Calculated properties

Crystal & Case & Method & Remark & Base-10 logarithm of the unimolecular rate constant from the adsorbed state in s⁻¹ at 250 °C \\
\hline
methylated a-SiO2 representing SiOCH, with surface densities of 2.8 nm⁻² for Si-CH3 and 1.4 nm⁻² for OH & reaction O-[C3H9Si]* + AlEt3 → O-AlEt2* + [C3H9Si]Et (AlEt3 = triethylaluminium) at a full inhibitor layer of (dimethylamino)trimethylsilane (bound by SiMe3(NMe2) + H* → SiC3H9* + C2H7N; 0.7 per nm²), A = 1.45 nm², P = 10 Pa & transition-state theory on HSE06-D3(BJ)//r²SCAN+rVV10 & not checked against measurements; one patch of a glass that a learned potential made; the slab may have a lower form; with estimated vibrations & -5.3 \\